{"compound": "NbZnMgLaN₄", "space_group": "P3₁", "system": "wavelength: 589", "method": "HSE", "589 nm refractive index calculated with the HSE06 hybrid functional": 2.55, "HSE06 birefringence at 589 nm": 0.002}
{"compound": "C₁₂H₁₁BNF₃", "space_group": "P1", "method": "G0W0@r2SCAN, before the exciton", "calculated fundamental gap from G0W0 without electron–hole interaction [eV]": 3.76}
{"compound": "BeLiSb", "space_group": "F4̄3m", "method": "HSE", "calculated smallest direct band-gap energy Eg,dir [eV]": 2.63, "calculated fundamental gap including spin–orbit effects [eV]": 1.30}
{"compound": "CaNbO3", "space_group": "Pnma", "method": "r²SCAN", "shear modulus of elasticity [GPa]": 82, "Young's modulus E [GPa]": 214}
{"compound": "WLi₂Se₄", "space_group": "I4̄", "method": "r²SCAN", "high-frequency dielectric constant ε∞ (r2SCAN)": 5.46}
{"compound": "Hf₃CdN₄", "space_group": "Pm3̄m", "method": "G0W0@r2SCAN", "hot-electron lifetime at 2 eV (G0W0) [fs]": 9.4, "electron λ_inel (2 eV, G₀W₀) [nm]": 5.3, "electron λ_inel (5 eV, G₀W₀) [nm]": 1.3, "hot-hole lifetime at 2 eV (G0W0) [fs]": 12.3, "G0W0 hole inelastic mean free path at 2 eV [nm]": 8.3}
{"compound": "hexagonal antiperovskite Ba₃SbN", "space_group": "P6₃/mmc", "system": "temperature: 600, bands: hse06, carriers: holes, doping: 19", "method": "strained cells' stresses (r2SCAN+rVV10)", "longitudinal modulus CL as entered in AMSET [GPa]": 53}
{"compound": "zirconium tritelluride (ZrTe₃)", "space_group": "P2₁/m", "method": "HSE06, intrinsic part, bands filled at 300 K", "spin Hall conductivity (HSE06) [ħ/e S/cm]": 33, "σSH (HSE06, spin ∥ spin current) [ħ/e S/cm]": 102}